DFT results

Q: What does r²SCAN give for Sc3MgAg4 [P4/mmm] (remark: metallic, and in good metals electrons carry most of the heat)?
A: The B/G is 2.52, the longitudinal elastic wave velocity (v_l) is 4.48 km s⁻¹, the shear wave velocity is 2.28 km s⁻¹, the mean sound velocity v_m is 2.56 km s⁻¹, the Debye temperature θ_D is 283 K and the glass limit of κ_lat is 0.69 W/mK.

Q: What does r2SCAN+rVV10 give for Cs2SeCl6 [Fm-3m]?
A: The B/G is 1.77, the longitudinal elastic wave velocity (v_l) is 2.84 km s⁻¹, the shear wave velocity is 1.61 km s⁻¹, the mean sound velocity v_m is 1.79 km s⁻¹, the Debye temperature θ_D is 173 K and the glass limit of κ_lat is 0.35 W/mK.